First-principles data

PET-MAD-S 1.6 (machine-learned potential) gives W2MoSi6 (C222) (+0.8% biaxial strain in the (100) plane) a mean atomic volume of 13 A^3/atom.